1. bare Cu2O(111), ordered monolayer of the thiol C6H6S (R-SH → RS* + H*, R = phenyl, H* on a surface anion), 3.23 molecules per nm², 1 per cell: rev-vdW-DF2 (remark: a non-stoichiometric surface may be more stable; includes a rearrangement of the surface) mean number of bonds to the surface 2 per molecule, mean bond length from the molecule's S to the surface's Cu 2.19 Å
2. 4H-SiC, zirconium substitutional on carbon, 4H polytype, quasi-cubic (k) C site, charge +1, 1 unpaired electron, Zr relaxed off the site, no free-carrier scattering, averaged over directions: PBEsol (partly with r2SCAN force constants) + T-matrix and Boltzmann transport (remark: the same calculation in r2SCAN missed its lab check on dopants that give free carriers; the defect's scattering is probably a little low; leaves out scattering by the defect's spin or reorientation; from a small supercell, whose images affect the defect strongly) lattice thermal conductivity at 300 K (1e17 defects/cm³) 420 W/(m K), lattice thermal conductivity at 300 K (1e18 defects/cm³) 384 W/(m K), lattice thermal conductivity at 300 K (1e19 defects/cm³) 266 W/(m K), lattice thermal conductivity at 300 K (1e20 defects/cm³) 123 W/(m K)
3. bare Si(001)-2×1 surface, reaction BH3(g) → BH2* + H* (dissociative adsorption) at facing atoms of two dimer rows (bare Si and bare Si), 2.36 nm² cell: r2SCAN+rVV10 (remark: the path was followed in a higher electronic state) zero-point correction to the reaction energy (from the separated reactants to the product) 0.07 eV
4. free-standing (011) slab of nonpolar orthorhombic (Pbcn) Hf0.5Zr0.5O2 with 7 cation layers, indexed on a 4.9 × 5.7 × 5.2 Å cell, Hf and Zr in alternate planes, bare: HSE06 on r2SCAN+rVV10 geometries (remark: not checked against measurements; the k-mesh can miss a band edge) electron affinity (from the bulk band edge, face with the higher vacuum level) 2.41 eV, electron affinity (from the bulk band edge, face with the lower vacuum level) 2.15 eV
5. gaseous GaMeEt, name: ethyl(methyl)gallium: PBE0-D3(BJ)//ωB97X-D3(BJ) (remark: not checked against measurements) vertical ionization energy 6.88 eV, adiabatic ionization energy 5.83 eV, vertical electron affinity 0.53 eV, adiabatic electron affinity 0.91 eV, anion vertical detachment energy 1.18 eV
6. clean ruthenium (0001) surface, tetraisopropoxohafnium adsorbed on a full inhibitor layer of aniline (bound by aniline → C6H6N* + ½ H2; 1.9 per nm²), 1.57 nm² cell, gas at 10 Pa: transition-state theory on r2SCAN+rVV10 (remark: not checked against measurements; with estimated vibrations) log10 of the equilibrium fractional coverage by the intact molecule, ignoring reactions (250 °C) 0.0
7. gas-phase oxidative addition Ru(PhEt) + H2 → RuH2(PhEt), PhEt: ethylbenzene: PBE0-D3(BJ)//ωB97X-D3(BJ) (ωB97X-V for some structures) (remark: the same calculation in ωB97M-V missed its lab check on transition metals' reaction enthalpies) reaction enthalpy at 298 K -135.0 kJ/mol
8. gas-phase dissociation AcOEt⁻ (in loosely held pieces) → OAc⁻ + C2H5, parent molecule: ethyl acetate: ωB97M-V//ωB97X-D3(BJ) (remark: not checked against measurements; the ion is at best metastable) dissociation energy at 0 K 0.24 eV
9. gas-phase reaction SiH3Cl → SiH2 + HCl: transition-state theory on ωB97M-V with Lindemann falloff (remark: this method missed its lab check on main-group rates; the saddle lies below the separated products) log10 of the rate constant in s⁻¹ (300 °C, in 100 Pa of N2) -14.5
10. gas-phase reaction SiCl3(OSiH3) → SiCl2(OSiH3) + Cl: a collision-limit estimate on r2SCAN-D4//PBE0-D3(BJ) (remark: not checked against measurements) log10 of an upper bound on the high-pressure rate constant in s⁻¹ (200 °C) -32.7, log10 of an upper bound on the high-pressure rate constant in s⁻¹ (300 °C) -23.9, log10 of an upper bound on the high-pressure rate constant in s⁻¹ (400 °C) -17.8
11. gas-phase dissociative ionization e⁻ + BMe(NMe2) → BMe⁺ + NMe2 + 2 e⁻: ωB97M-V//ωB97X-D3(BJ) (remark: not checked against measurements) thermochemical threshold energy at 0 K 12.81 eV
12. one Al atom on free-standing monolayer 1T-HfS2 with two S vacancies, one in each face and as close as they can be: r2SCAN+rVV10 (remark: this method missed its lab check) binding energy (at its deepest site, against the free atom, positive if bound) 2.91 eV, energy relative to the free atom (at the transition state for passing through) -2.02 eV, energy relative to bulk Al (at its deepest site) 0.83 eV, energy relative to bulk Al (at the transition state for passing through) 1.71 eV, energy relative to an adatom on the pristine sheet (at its deepest site) -0.56 eV, energy relative to an adatom on the pristine sheet (at the transition state for passing through) 0.32 eV
13. α-Al2O3, complex of a nitrogen substitutional on oxygen and a nitrogen substitutional on oxygen, charge -1, spin 1/2, about C1 symmetry, nucleus: Al with 5 O at 1.86 to 2.01 Å and 1 N at 1.87 Å, 1.87 Å from the atom with the most spin: DD-PBE0 on HSE06 geometries (remark: the isotropic part lacks core polarization) isotropic ²⁷Al hyperfine coupling a -20.5 MHz, axial ²⁷Al hyperfine coupling b (A∥ = a + 2b) 1.17 MHz
14. free pair of neutral oxygen and indium atoms, lowest electronic state found: scalar-relativistic r2SCAN highest occupied orbital energy (1.1 Å apart) -2.93 eV, highest occupied orbital energy (1.2 Å apart) -4.03 eV, highest occupied orbital energy (1.3 Å apart) -4.92 eV, highest occupied orbital energy (1.4 Å apart) -5.55 eV, highest occupied orbital energy (1.5 Å apart) -6.00 eV, highest occupied orbital energy (1.6 Å apart) -6.32 eV
15. amorphous In-Zn oxide (In:Zn = 1:3), O atom (bonded to 1 In and 3 Zn; 3.96 Å from the defect) at an O vacancy (charge 0; the missing O was bonded to 1 In and 3 Zn; nearest metals In at 1.7 Å, Zn at 1.8 Å, Zn at 1.9 Å, Zn at 2.3 Å and Zn at 3.4 Å): HSE06 on r2SCAN geometries (remark: such values missed their lab check; a learned potential made the glass) quadrupole coupling C_Q of ¹⁷O 1.62 MHz
16. the reactant complex of the gas-phase reaction MoOF4 + C6H5OH → MoO(OC6H5)F3 + HF, singlet; second reactant: a molecular model of a phenolic hydroxyl; surface modeled: an oxidised carbon mask, or a resist: ωB97X-D3(BJ) entropy at 298 K and 1 bar relative to the separated reactants -156.5 J/(mol K), total Hirshfeld charge on the first reactant's atoms -0.15 e